Computed values

formula & symmetry & case & functional & remark & result \\
\hline
CoSi2 & - & (221) surface, fluorite structure, unreconstructed, terrace ending in a whole Si-Co-Si layer, vicinal to (111), lowest-energy edge termination in PBEsol at midway chemical potentials, whose least coordinated atom is Co with 6 neighbours, stoichiometric & RPBE on rescaled PBEsol geometries & not checked against measurements & workfunction 4.85 eV \\
a-TiO$_{2}$ slab with 4.1 surface OH per nm² & - & reaction O-H* + MoCl5 → O-MoCl4* + HCl at a full inhibitor layer of trimethoxy(propyl)silane (bound by Si(nPr)(OMe)3 + H* → SiC5H13O2* + CH4O; 2.0 per nm²), 1.46 nm² cell & optB88-vdW//r2SCAN+rVV10 & not checked against measurements; one patch of a glass that a learned potential made; the separated products may be too high & overall energy change of reaction from isolated reactants to isolated products -0.09 eV \\
β-Si$_{3}$N$_{4}$(0001) slab capped with 6.0 OH/nm² and 6.0 NH/nm² & - & etch step (*N)2(*NH)Si(OH) + HF(g) → (*N)2(*NH)SiF + H2O(g) (HF replacing OH, with a neighbouring group of the surface as the proton's relay), 1.50 nm² cell & r2SCAN+rVV10 & the surface is metastable, as it has a lower form & interatomic distance between the newly bonded Si and F atoms in the product 1.60 Å; interatomic distance between the newly bonded N and H atoms in the product 1.02 Å \\
Mo(110)-(2×1) with 0.5 ML of O in threefold hollow sites & - & N atom (in C6H18N3Ti; bonded to 2 C and Ti; one of 2 alike) of the adsorbed product of the step Ti(NMe2)4 → Ti(NMe2)3* + NMe2*, coverage 0.89 per nm² & r2SCAN on r2SCAN+rVV10 geometries & the product may have lower forms & ground-state q$_{Bader}$(N) -1.23 e; q$_{Bader}$(N) with the core hole (hole charge included) -1.17 e; extra electrons in the adsorbate's Bader volumes with the core hole relative to the ground state (overestimate of charge transfer) 0.65 \\
an extra C atom in amorphous Ru50Ta50 & - & in one cell, at the highest saddle of the easiest endless path, with nearby atoms Ru 1.92, Ru 2.05, Ta 2.07, Ta 2.16 Å away, without zero-point energy & RPBE on rescaled r2SCAN geometries & not checked against measurements; for H in metallic glasses such barriers are mostly above the measured ones; a learned potential made the glass & activation energy of permeation (per atom, from diamond) 1.10 eV; activation energy for diffusion 2.00 eV \\
t-HfO$_{2}$ (space group P42/nmc) co-doped with 12.5% Al and 6.25% Si on cation sites plus 3.12% compensating V_O per O site & - & stress-free, one quasi-random Hf26Al4Si2O62 cell & LDA & the same calculation in r2SCAN+rVV10 missed its lab check; the tetragonal cell is distorted, and is tetragonal only on average & mean strain-clamped static permittivity, electronic plus ionic 26.9; lowest principal static κ at fixed strain 21.2; intermediate principal clamped static permittivity ε^S 26.4; highest principal static relative permittivity at constant strain 33.1 \\
bare platinum(111) & - & reaction Mo(cht)(CO)3 → C10H7MoO3* + H* (by C-H scission; Mo(cht)(CO)3 = tricarbonyl(cycloheptatriene)molybdenum), 1.07 nm² cell & r2SCAN+rVV10 & crowded by its periodic images; its electronic state is in doubt & Bader net atomic charge of the reacting Pt at the saddle point 0.06 e; Bader net atomic charge of the reacting C at the saddle point -0.12 e; Bader net atomic charge of the reacting H at the saddle point 0.03 e \\
aluminium nitride (AlN) & - & H in an interstitial position paired with a Mg dopant on an Al site (H$_{\mathrm{i}}$–Mg$_{\mathrm{Al}}$), in its lowest form at each charge & HSEsol & the pair may not be bound; not checked against measurements & relaxation volume for q = -2, E$_{F}$ at the VBM 9.0 Å³; relaxation volume of the defect with charge -2, electron chemical potential at the CBM -4.6 Å³; dΔE_f/dε for (001) in-plane biaxial strain (positive in tension), q = -2, ε$_{F}$ = 0 at the VBM -371 meV/%; strain derivative of the defect formation energy for uniaxial stress along [100] (tensile strain positive), charge state -2, E$_{F}$ at the VBM, minimum over defect orientations -135 meV/%; formation energy change per unit tensile strain under [100] uniaxial stress, highest value over orientations, q = -2, E$_{F}$ at the valence band maximum -128 meV/% \\
reaction Rh(acac)3(g) + AlI3(g) + 12 H2(g) → RhAl(s) + 15/2 C2H4(g) + 6 H2O(g) + 3 HI(g) & - & acac: acetylacetonate & ωB97M(2) with measured sublimation enthalpies and rev-vdW-DF2's formation energy of the solid & the same calculation in ωB97M-V missed its lab check & ΔH_298K for the reaction 1.36 eV \\
amorphous InGaZnO4 (cooled at 3 K/ps) & - & O atom (bonded to 2 In and 1 Zn at 1.86 to 2.09 Å), defect-free, quenched sample 1 & r2SCAN & such values missed their lab check; a learned potential made the glass & NQCC C_Q for ¹⁷O 5.12 MHz; asymmetry parameter η of the electric field gradient tensor 0.24 \\
gaseous Rh(acac)2 & - & name: bis(acetylacetonato)rhodium & ωB97M-V without VV10//ωB97X-D3(BJ) & - & electric dipole moment 0.00 D \\
low quartz (silicon dioxide) & - & F dopant on an O site (FO), with the pure elements as reservoirs & rev-vdW-DF2 with HSE06 band edges & not checked against measurements & formation energy (E$_{F}$ = E$_{g}$/2) 1.26 eV; ground-state defect charge for E$_{F}$ − E$_{V}$ = E$_{g}$/2 1 e \\
an SnS-type monolayer of SnTe & - & at +4% strain along the armchair axis with the other axis held, uniform polarization reversal at fixed lattice & r2SCAN & not checked against measurements & switching energy barrier 97.71 meV per 4-atom cell \\
wurtzite AlN with Y on 16.7% of the cation sites & - & (0001) film at -2% biaxial strain, one quasi-random Al40Y8N48 cell & r2SCAN & the same calculation in r2SCAN+rVV10 missed its lab check & ε$_{xx}$^∞ (x ⊥ c) 4.68; high-frequency dielectric constant parallel to the c axis 4.85 \\
Zr2Zn & I4/mmm & r2SCAN structure & HSE06 + Boltzmann transport with a constant mean free path & the same calculation in r2SCAN missed its lab check; the lattice has imaginary phonons at 295 K in one or more functionals & apparent Hall density at T = 295 K based on the magnitude of the average R$_{H}$ 1.61 ×10²² cm⁻³; μ$_{Hall}$/ℓ (T = 295 K, MFP ℓ in nm) 2.81 cm²/Vs \\
CH$_{2}$C(C)CH$_{2}$/Ru(10$\bar{1}$5) & - & - & optB88-vdW//rev-vdW-DF2 & the same calculation in rev-vdW-DF2 missed its lab check & formation energy (reference species: CH$_{4}$(g), H$_{2}$(g)) 2.21 eV \\
the reaction Nb(CH3O)3* → Nb(CH3O)2* + CH3O* on Si-terminated NbSi2(10-12) & - & - & harmonic transition-state theory on r2SCAN+rVV10//rev-vdW-DF2 & the same calculation in rev-vdW-DF2 missed its lab check on barriers; the surface itself rearranges & log10(k$_{f}$/s⁻¹) at 200 °C 12.9; log10(k$_{f}$/s⁻¹) at 300 °C 12.9; log10(k$_{f}$/s⁻¹) at 400 °C 13.0; log10 k$_{b}$ (s⁻¹ per site, unit coverages) at 300 °C 7.7 \\
vacancy-compensated Sr-doped HfO$_{2}$ (monoclinic, P21/c) with 3.12% Sr on cation sites and 1.56% vacancies on O sites & - & clamped to the polar phase's (001) plane at -1% biaxial strain, in its own lowest orientation, one quasi-random Hf31SrO63 cell & r2SCAN & not checked against measurements & mean strain-clamped static permittivity, electronic plus ionic 17.3; static relative permittivity perpendicular to the film plane, strain held fixed, long axis along the normal and twofold axis lying in the plane 15.0; mean optical dielectric constant 4.53; lowest principal static κ at fixed strain 14.6; intermediate principal clamped static permittivity ε^S 18.6; highest principal static relative permittivity at constant strain 18.9 \\
a free-standing (100) film of 8 cation layers cut from polar orthorhombic (Pca21) ZrO2 & - & polar axis c, bare & r2SCAN+rVV10 & the same calculation in HSE06 missed its lab check; the k-mesh can miss a band edge & depth of the bulk valence band maximum below the average of the two surface vacuum levels 7.79 eV \\
isolated W adatom on W(110) with 0.25 ML of In substituted into the surface layer & - & - & r2SCAN+rVV10 & not checked against measurements; the adatom is metastable, as it's lower once it enters or rearranges the surface; the added element's arrangement is assumed & E$_{d}$ (hopping, easiest direction) 2.668 eV; activation energy for adatom exchange with a surface atom 2.592 eV \\
gas-phase reaction TiF2 → TiF + F & - & - & ωB97M(2)//PBE0-D3(BJ) & - & enthalpy of bond dissociation at 298 K 622.1 kJ mol⁻¹ \\
elementary step *SiN → *N + *Si on the Al-terminated (001) surface of θ-phase CuAl$_{2}$ & - & - & rev-vdW-DF2 & the saddle has no imaginary mode on a rigid slab & length of the breaking N-Si bond in the transition state 2.18 Å; net charge on the adsorbate at the saddle point (Bader partitioning) -2.67 e; zero-point vibrational energy correction to the forward reaction barrier -0.04 eV \\
polar o-phase (Pca21) Hf$_{0.25}$Zr$_{0.75}$O$_{2}$ containing uncompensated O vacancies at a site concentration of 3.12% & - & stress-free, one quasi-random Zr24Hf8O62 cell, single domain, axis 1 the long one and 3 along the polarization as counted from fluorite & HSE06 & not checked against measurements & e33 -1.66 C/m²; e31 -1.76 C/m²; e32 -1.63 C/m²; e15 -0.29 C/m²; e24 0.61 C/m² \\
gas-phase dissociative electron attachment e⁻ + 2-C4F8 → CF3CFCF⁻ + CF3 & - & parent molecule: (E)-octafluoro-2-butene & B2GP-PLYP-D3(BJ)//ωB97X-D3(BJ) & not checked against measurements & minimum energy thermochemically required for the reaction at 0 K 1.60 eV \\
SrTiO$_{3}$ (perovskite, 4 f.u. cell, 3 Ba in place of Sr) & - & lowest arrangement found, (110) film at 0% biaxial strain, space group Pm & r2SCAN+rVV10 & not checked against measurements; for one orientation of the dopants & strain energy with respect to the stress-free structure -0.2 meV per formula unit; avg. in-plane stress (tensile +, compressive −) 0.2 GPa \\
amorphous phase of In-Ga-Zn-O with 2:1:3 cation stoichiometry & - & O atom (bonded to 1 In and 3 Zn; 2.84 Å from the defect) at an O vacancy holding one H (charge -1; as H on metal; the missing O was bonded to 2 In and 1 Zn; nearest metals Zn at 1.8 Å, In at 2.1 Å, In at 2.3 Å, In at 3.3 Å and In at 3.4 Å) & r2SCAN & not checked against measurements; a learned potential made the glass; metals trap two of the electrons, and in HSE06 such forms are almost never as stable as charge +1; includes a lasting rearrangement of the glass; without the cell's charged background, about 0.2 eV higher per unit of positive charge; with the core hole its sign may differ & initial-state O 1s core-level binding energy shift relative to the O average in the defect-free film 0.73 eV; O 1s BE shift (initial state only, same atom, defective minus pristine) 0.15 eV \\
a-GaZnO (Ga:Zn = 1:1) & - & Zn atom (with a share of the trapped electrons; neighbours O at 1.99, 2.02 and 2.29 Å; nearest metal Ga at 2.51 Å; 1.57 Å from the defect) at an O vacancy (charge 0; the missing O was bonded to 2 Ga and 1 Zn; nearest metals Zn at 1.6 Å, Ga at 1.6 Å, Ga at 2.7 Å, Zn at 3.7 Å and Ga at 3.7 Å) & HSE06 ΔSCF on r2SCAN geometries & not checked against measurements; a learned potential made the glass & Zn 2p core-level shift (CLS) from the mean Zn binding energy in the pristine film -0.06 eV \\
amorphous phase of In-Ga-Zn-O with 2:1:2 cation stoichiometry & - & mean spectrum of 8 random O atoms, defect-free, quenched sample 4, 1 eV broadening, energy scale calibrated to ZnO's measured peak & LAK with a full core hole on r2SCAN geometries & such values missed their lab check; a learned potential made the glass & O K-edge onset energy (σ = 0.25 Mb) 531.74 eV; intensity-weighted mean energy of the O K-edge absorption (528–548 eV) 538.39 eV; energy of the 1st of 2 peaks in the oxygen K-edge X-ray absorption spectrum 534.2 eV; O K-edge photoabsorption peak location (no. 2 of 2) 537.9 eV \\
H transfer from adsorbed acac to the Ni(111) surface to form adsorbed CH$_{3}$C(O)CHC(CH$_{2}$)O & - & acac: acetylacetonate & harmonic transition-state theory on optB88-vdW//rev-vdW-DF2 & the same calculation in rev-vdW-DF2 missed its lab check on barriers & log10(k$_{f}$/s⁻¹) at 200 °C 7.0; log10(k$_{f}$/s⁻¹) at 300 °C 8.2; log10(k$_{f}$/s⁻¹) at 400 °C 9.0; log10 k$_{b}$ (s⁻¹ per site, unit coverages) at 300 °C 7.2 \\
the gas-phase reaction SnCl3(NHiPr) → SnCl3 + NHiPr & - & - & PBE0-D3(BJ) & - & Sn-L bond length in the reactant (L = leaving ligand, bound through N) 1.995 Å; total Wiberg-Mayer bond index to the leaving ligand 0.87; relaxed force constant of the dissociating bond 275 N/m; Σq_Bader over the atoms of the leaving ligand, reactant state -0.41 e; electronic dissociation energy to unrelaxed fragments 280 kJ mol⁻¹ \\
a-InGaO (In:Ga = 1:1) & - & O atom (of a hydroxyl; neighbours Ga at 1.95 Å (which has 5 O), In at 2.09 Å (6 O), In at 2.49 Å (6 O); H at 0.971 Å; 0.97 Å from the defect) at interstitial H (charge +1; as a hydroxyl; nearest metals Ga at 2.5 Å, Ga at 2.6 Å, In at 2.7 Å, In at 3.0 Å and In at 3.0 Å), 1 eV broadening, energy scale calibrated to ZnO's measured peak & LAK with a full core hole on r2SCAN geometries & such values missed their lab check; a learned potential made the glass & O K-edge onset energy (σ = 0.25 Mb) 534.00 eV; intensity-weighted mean energy of the O K-edge absorption (528–548 eV) 539.74 eV; energy of the 1st of 3 peaks in the oxygen K-edge X-ray absorption spectrum 536.6 eV; O K-edge photoabsorption peak location (no. 2 of 3) 541.1 eV; energy of the 3rd of 3 peaks in the O K-edge XAS spectrum 543.7 eV \\
gaseous ZnH(SMe) & - & name: hydrido(methanethiolato)zinc & ωB97M-V without VV10//ωB97X-D3(BJ) & not checked against measurements & orientationally averaged static electronic polarizability 9.22 Å³ \\